Calculated properties

monoclinic InSbTe (space group P21/m) by r2SCAN → magnetic moment per atom 0.00 μB/atom
PdTl2As (space group R3m) by r2SCAN → magnetic moment per atom 0.00 μB/atom
Zr4C3N (space group R-3m) by r²SCAN+rVV10 → magnetic moment per atom 0.00 μB/atom
hexagonal InNbS2 (space group P-6m2) by r2SCAN → magnetic moment per atom 0.00 μB/atom
monoclinic InNa5S4 (space group P21/m) by r2SCAN → magnetic moment per atom 0.00 μB/atom
triclinic Co3Ni8O32P8Pb (space group P1) by r²SCAN+U (remark: the magnetic order is undecided) → magnetic moment per atom 0.10 μB/atom
HgSnSe (space group C2/m) by r2SCAN → magnetic moment per atom 0.00 μB/atom
Ca12V7TcO32 (space group P1) by r2SCAN (remark: the magnetic order is undecided) → magnetic moment per atom 0.04 μB/atom